Compound & Space group & Case & Functional & Remark & Result \\
\hline
gas-phase DEA channel HfCl(OH)$_3$ + e⁻ → HfCl(OH)$_2$⁻ + OH & - & - & B2GP-PLYP-D3(BJ)//ωB97X-D3(BJ) & not checked against measurements & thermochemical threshold energy at 0 K 4.95 eV \\
reaction Ru(acac)* → Ru* + acac* on Ru/Si-terminated CsCl-type RuSi(110) & - & acac: acetylacetonate & optB88-vdW//rev-vdW-DF2 & this method puts whole depositions too far uphill & reaction energy (each species adsorbed separately) 0.72 eV \\
dissociative (e,2e) reaction of gas-phase CF$_3$SF$_5$ leading to neutral SF$_5$CF$_2$ and the F⁺ ion & - & parent molecule: trifluoromethylsulfur pentafluoride & PBE0-D3(BJ)//ωB97X-D3(BJ) & not checked against measurements & thermochemical threshold energy at 0 K 22.50 eV \\
amorphous SiO$_2$ with a surface OH density of 4.1 nm⁻² & - & etch step (*O)2SiF2 + HF(g) + MeOH(g) → (*O)SiF3 + *OH + CH3OH(g) (HF breaking the Si-O back bond, with MeOH as the proton's relay; once the site has reacted with 1 HF), site: Si, initial bonds: F 1.57 Å, F 1.58 Å, O 1.60 Å, O 1.61 Å, bond broken: 1.61 Å, cell area: 1.45 nm² & r2SCAN+rVV10 & one patch of a glass that a learned potential made; one site of one small amorphous model; the surface is metastable, as it has a lower form & highest occupied level of the slab (before the step, relative to vacuum) -8.03 eV; lowest unoccupied level of the slab (before the step, relative to vacuum) -1.70 eV; highest occupied level of the slab (after the step, with any gaseous product gone, relative to vacuum) -8.17 eV; lowest unoccupied level of the slab (after the step, with any gaseous product gone, relative to vacuum) -1.75 eV \\
the reaction RhCl(CO)2* + Al* → Rh(CO)2* + AlCl* on Rh(211) & - & - & RPBE//rev-vdW-DF2 & this method puts whole depositions too far uphill & reaction energy (each species adsorbed separately) -0.86 eV \\
o-ZrO$_2$ (Pca2₁, polar) & - & pinned to the (111) surface mesh of the polar phase at -2% biaxial strain, own lowest-energy film orientation & HSE06 on r2SCAN+rVV10 geometries & not checked against measurements & highest filled level relative to the polar Pca21 film's (aligned at the anions) 0.00 eV; lowest empty level relative to the polar Pca21 film's (aligned at the anions) 0.01 eV \\
Ru(0001) (clean surface) & - & N atom (in C4H12N2Si; bonded to 2 C and Si) of reacted SiH2(NMe2)2 (split into C4H13N2Si (on Ru) and H (on Ru)), surface concentration Γ = 0.99 nm⁻² & RPBE ΔSCF on r2SCAN+rVV10 geometries & its lab check passed, but had no case like this; other products may be lower & core-level N 1s binding energy (from the Fermi level, calibrated to one measured line) 398.20 eV \\
insertion reaction SiH$_2$Cl$_2$ + SiCl$_2$ → SiH$_2$ClSiCl$_3$ in the gas phase & - & - & transition-state theory with Eckart tunneling on CCSD(T)//ωB97X-D3(BJ) & the same calculation in ωB97M-V missed its lab check on rates; may be far slower at low pressure & log10 of the rate constant in cm³ molecule⁻¹ s⁻¹ (100 °C, high-pressure limit) -22.0; log10 of the rate constant in cm³ molecule⁻¹ s⁻¹ (200 °C, high-pressure limit) -20.5; log10 of the rate constant in cm³ molecule⁻¹ s⁻¹ (300 °C, high-pressure limit) -19.5; log10 of the rate constant in cm³ molecule⁻¹ s⁻¹ (400 °C, high-pressure limit) -18.7 \\
unmodified cobalt (0001) & - & ordered monolayer of the phosphonic acid C4H11O3P (R-PO(OH)2 → RPO3H* + ½ H2, R = butyl), coverage 3.81 molecules nm⁻², 1 per surface cell & r2SCAN+rVV10 on rev-vdW-DF2 geometries & not checked against measurements & reaction energy per molecule (from the uncoated surface and the gas, negative if favourable) -2.13 eV; work function of the uncoated surface 5.11 eV \\
aqueous cleavage of the Zr-O bond of Zr(OH)3-OSi(OH)3 (a cluster model of a silicate of Zr) by water & - & hydrolyzed in pure water, 3 more waters included explicitly & ωB97M-V/SMD//B3LYP-D4 & this method missed its lab check; the metal has fewer neighbors than in many solids, so may react far more easily than its film; the metal may hold too few waters; ωB97M-V's barriers on metals are below measured ones; forms with a further bridge, which can be much lower, were left out & Gibbs energy barrier at 25 °C (largest rise from the reactants or any minimum reached first) 54.6 kJ/mol; log10 of the Eyring rate per bond in s⁻¹ (25 °C, in pure water) 3.2 \\
CdS & F-43m & slip by 1/2[110] on (001), between atomic planes 1.47 Å apart & r2SCAN & - & slip vector length 4.156 Å \\
isolated P⁰–Ta⁰ atom pair & - & pair energy minus the sum of the isolated-atom energies, lowest state found & scalar-relativistic Hartree-Fock & not checked against measurements; lacks spin-orbit coupling, which matters here & interaction energy (1.5 Å apart) 14.37 eV; interaction energy (1.6 Å apart) 8.433 eV; interaction energy (1.8 Å apart) 1.928 eV; interaction energy (2 Å apart) -0.543 eV \\